| compound | space group | case | functional | remark | highest phonon wavenumber at q = 0 (without LO–TO splitting) [1/cm] |
|---|---|---|---|---|---|
| HfZr2NbSi4 | Pmmm, no. 47 | - | PET-OMAD-S (machine-learned potential) | without LO-TO splitting | 356 |
| LiNbO3-type MgSnO3 | - | -2% uniaxial strain along [0001] | PET-OMat-S (machine-learned potential) | without LO-TO splitting | 649 |
| β-Bi2Pd | - | - | r2SCAN+rVV10 | without LO-TO splitting | 99 |
| HgBa2CuO4 | P4/mmm, no. 123 | +3% biaxial strain in the (001) plane, other dimensions held | MACE-MPA-0 (machine-learned potential) | without LO-TO splitting | 580 |
| Zn2SSe | P3m1 | +2% biaxial strain in the (0001) plane | RPBE | without LO-TO splitting | 268 |
| La2YLuO6 | P3m1 | - | SevenNet-l3i5 (machine-learned potential) | without LO-TO splitting | 547 |
| Ta6NbC7 | Immm, no. 71 | - | PET-OMat-S (machine-learned potential) | without LO-TO splitting | 620 |
| ordered In0.25Sc0.25Al0.5N | P3m1, no. 156 | - | DFT (r2SCAN) | without LO-TO splitting | 773 |